{"formula": "rhombohedral dibismuth tritelluride", "sg": "R-3m", "case": "interstitial gold (Au_{i})", "xc": "HSE06", "dNN(Au–Te) at q = +3 [Å]": 2.59, "dNN(Au–Te) at q = +1 [Å]": 2.61, "dNN(Au–Bi) at q = -1 [Å]": 2.69}